migration of the H atom deeper into Pt at its (111) surface, the most weakly bound atom of an adsorbed layer of 14.8 H atoms/nm² (7 per cell), with the others left on the surface, from its most stable site up to 2.15 Å deep to that 2.15 to 4.3 Å deep, no tunneling
functional: RPBE + harmonic transition-state theory on rescaled rev-vdW-DF2 geometries and vibrations
remark: not checked against measurements
log10 of the rate constant in s⁻¹ (200 °C): 10.5
log10 of the rate constant in s⁻¹ (300 °C): 10.9
log10 of the rate constant in s⁻¹ (400 °C): 11.2

As substituting for Si at the coincidence interface of tetragonal MoSi2(110) with β-Si3N4(0001), most stable solute position, Γ = 1/0.53 atoms/nm², 3:1 interface supercell, twisted by 29.9°, Si3N4 lattice strained 3.1% and 2.8%
functional: r²SCAN
remark: an idealized interface, with no sites tried inside the Si3N4
shortest As-Mo distance from the solute: 2.57 Å
shortest As-Si distance from the solute: 2.63 Å
shortest As-N distance from the solute: 3.15 Å
Bader charge of the As solute: -0.48 e
Voronoi volume of the As solute: 16.5 Å³

the gas-phase reaction Si(CH3)3(N(CH3)2) + Si(OH)(OSiH3)3 → Si(OH)(CH3)3 + Si(OSiH3)3(N(CH3)2), second reactant: a molecular model of a lone silanol; surface modeled: silica
functional: transition-state theory with Eckart tunneling on ωB97M-V//ωB97X-D3(BJ)
remark: not checked against measurements; part of the path wasn't followed, so the barrier may be higher
log10 of the reaction probability per collision (100 °C, high-pressure limit): -20.1
log10 of the reaction probability per collision (200 °C, high-pressure limit): -18.0
log10 of the reaction probability per collision (300 °C, high-pressure limit): -16.5
log10 of the reaction probability per collision (400 °C, high-pressure limit): -15.5

β-Si3N4(0001) with 6.0 OH and 6.0 NH per nm², reaction N-H* + HfCl4 → N-HfCl3* + HCl, 1.50 nm² cell, gas at 10 Pa
functional: transition-state theory on HSE06-D3(BJ)//r2SCAN+rVV10
remark: r2SCAN+rVV10 missed its lab check on sticking probabilities; a higher saddle may lie on the way; a lower path may exist; includes a surface proton's move; other bonds change too; the slab has a lower form; with estimated vibrations
log10 of the rate constant of the reaction from the adsorbed state in s⁻¹ (250 °C): -12.5

adlayer of Cp on Si-terminated hexagonal MoSi2(10-11), 1.07 nm² surface supercell
functional: optB88-vdW//rev-vdW-DF2
remark: not checked against measurements; the surface itself rearranges
mean formation energy per adsorbate (4.7 per nm², against CH4(g) and H2(g)): 5.81 eV

adsorbed SnF4 on alpha-cristobalite SiO2(101), 4.9 single SiOH/nm², adsorbed as the whole molecule, 0.61 per square nanometre
functional: HSE06-D3//r2SCAN+rVV10
remark: the same calculation in r2SCAN+rVV10 missed its lab check
adsorption energy (negative if bound): -1.56 eV

one Sb solute atom at a top-plane substitutional site of the Ir(211) stepped surface
functional: rev-vdW-DF2
height of Sb above the clean surface's top atoms: 0.34 Å
displacement of Sb from the lattice site: 0.38 Å
distance from Sb to the nearest Ir: 2.79 Å
Bader charge of Sb: 0.55 e
largest displacement of a host atom: 0.09 Å

a free-standing (110) film of 8 cation layers cut from polar orthorhombic (Pca21) ZrO2, polar axis c, with 1 × (O replaced by NH) on each face per 37 Å² cell
functional: one-shot HSE06 on r2SCAN+rVV10 orbitals and geometries
remark: not checked against measurements
surface energy (mean of both faces, relative to the crystal and free NH3 and H2O at 0 K): 2.01 J/m2
energy relative to the bulk monoclinic (P21/c) phase and free NH3 and H2O at 0 K: 645.6 meV per cation
energy of the crystal that it was cut from relative to the bulk monoclinic (P21/c) phase: 62.4 meV per cation
energy change from the bare film (per O replaced by NH, taking up NH3 and giving off H2O, negative if favorable): 1.113 eV

amorphous InGaZnO4 (cooled at 270 K/ps), In atom (bonded to 5 O; to 6 O without the defect; 3.43 Å from the defect) at an O vacancy holding two H (charge 0; as two H on metals; the missing O was bonded to 1 In, 1 Ga and 2 Zn; nearest metals Ga at 1.9 Å, Zn at 2.1 Å, Zn at 3.1 Å, In at 3.3 Å and In at 3.4 Å)
functional: LAK on r2SCAN geometries
remark: such values missed their lab check, which had only other elements; a learned potential made the glass; includes a lasting rearrangement of the glass
quadrupole coupling C_Q of ¹¹⁵In: 265 MHz

a shorted capacitor of polar (Pca21) Hf0.5Zr0.5O2 (001) between Nb(110) electrodes, 8 cation planes thick, ordered alloy, bcc Nb strained to fit the film, abrupt single-domain model, polarization counted from cubic fluorite
functional: r2SCAN+rVV10
remark: not checked against measurements
out-of-plane polarization in the film's middle as a share of the bulk's: 98 %

bixbyite yttrium oxide, F_O center, q = 0, S = 1/2, approximately C1 symmetry
functional: DD-PBE0 on HSE06 geometries
remark: this charge is never the stable one
net spin on all the F atoms: 0.01 electrons
net spin on all the O atoms: 0.37 electrons
net spin on all the Y atoms: 0.62 electrons

pseudomorphic Zn on bare TiN(111), ending in Ti, 3 monolayers
functional: r2SCAN+rVV10
remark: the slab's magnetism may be an artefact
work function: 4.46 eV
shortest distance from the first layer to substrate Ti: 2.76 Å
Bader charge per atom of the first layer: -0.46 e
magnitude of the top layer's Hirshfeld spin moment per atom: 0.00 μB